First-principles data

ScZr2TaO (P4/mmm) was studied in r²SCAN, where its formation energy per atom equals -1.2 eV per atom.
Within r²SCAN, monoclinic SrMnS₂ (P2₁/c, no. 14) is found to have a formation energy per atom of -1.8 eV per atom.
Within r²SCAN, tetragonal Ti₉Fe₂Ru₁₈B₈ (P4/mbm, no. 127) is found to have a formation energy per atom of -0.6 eV per atom.
monoclinic Ca₄Ag₅Au₂ (P2/m, no. 10) was studied in r²SCAN, where its formation energy per atom equals -0.4 eV per atom.
Within r²SCAN+rVV10, Pb4I3Br5 (P3m1) is found to have a formation energy per atom of -0.9 eV per atom.
Within r²SCAN, orthorhombic Sc₆Fe₂Ir (Immm, no. 71) is found to have a formation energy per atom of -0.3 eV per atom.
Within r²SCAN, Gd2Au2Sn (P4/mbm) is found to have a formation energy per atom of -0.9 eV per atom.
Within r²SCAN, orthorhombic Co₂NiPd₆ (Fmmm, no. 69) is found to have a formation energy per atom of 0.0 eV per atom.